Crystal & Space group & Case & Theory & Remark & Result \\
\hline
tetragonal NiBaS$_2$ & P4/nmm & (0 0 1)-oriented surface, 8.8 Å thick film & vdW-DF-cx & - & DOS within ~0.2 eV of E$_F$ 0.469 states/eV per atom \\
3C-SiC & F$\bar{4}$3m & (1 1 0)-oriented surface, 10.8 Å film with H-terminated surfaces & PBEsol & - & electron affinity χ 3.36 eV \\
tetragonal Al$_2$CuCo & P4/mmm & (1 1 0)-oriented surface, 8.2 Å thick film & vdW-DF-cx & doubtful: it includes the strain energy of another functional's geometry & specific surface energy 1.92 J/m² \\
InAl2P3 & I-4m2 & Ge substituting for In, 1 in 5 & PBE & doubtful: the moment doesn't fit the electron count, so bands are partly filled on this k-mesh & total magnetic moment per cell 0.795 Bohr magnetons; largest local spin magnetic moment μ$_{spin}$ 0.095 Bohr magnetons \\
Zr3O & P6322 & neutral O interstitial, 24-atom cell & PBE & - & DOS within ~0.4 eV of E$_F$ 0.626 states/eV per atom \\
rhombohedral Ga$_6$As$_5$Sb & R3 & - & PBEsol & - & a 7.004 Å; c-axis length 20.00 Å \\
rhombohedral TaLi$_2$PO$_6$ & R3 & W$_\text{P}$ defect, substitution level 1/4 & revTPSS & doubtful & total magnetic moment per cell 0.333 Bohr magnetons; largest local spin magnetic moment μ$_{spin}$ 0.181 Bohr magnetons \\
monoclinic GaInO$_3$ & Cm & Ga$_\text{In}^{×}$ defect (6-fold site), vs. pure elements, 30 atoms/cell & PBE+D3(BJ) & doubtful: it includes the strain energy of another functional's geometry & defect formation energy -0.93 eV \\